Calculated properties

formula, system, theory, remark, result
clean Cu(111) surface, "reaction [C6H4N3]* + Hf(NMe2)4 → NMe2* + [C6H4N3]Hf(NMe2)3* (Hf(NMe2)4 = tetrakis(dimethylamido)hafnium) at a full inhibitor layer of benzotriazole (bound by benzotriazole → C6H4N3* + ½ H2; 4.7 per nm²), in-plane cell area 1.48 nm²", rev-vdW-DF2//r²SCAN+rVV10, "not checked against measurements; a structure isn't fully relaxed; from a constrained structure, not a true saddle", transition-state energy relative to the separated reactants 4.91 eV; reaction barrier from the adsorbed state 5.50 eV
clean Co(0001) surface, "reaction Ru(tmm)(CO)3 → C7H5O3Ru* + H* (by C-H scission; Ru(tmm)(CO)3 = tricarbonyl(trimethylenemethane)ruthenium) at a full inhibitor layer of ethanol (bound by EtOH → C2H5O* + ½ H2; 5.4 per nm²), in-plane cell area 1.47 nm²", optB88-vdW//r²SCAN+rVV10, "not checked against measurements; an unconfirmed saddle; the inhibitors move aside, over an unknown barrier", "transition-state energy relative to the separated reactants 1.29 eV; reaction barrier from the adsorbed state 1.77 eV; change in transition-state energy due to the inhibitor (inhibited − uninhibited, most favorable site on each) 3.25 eV"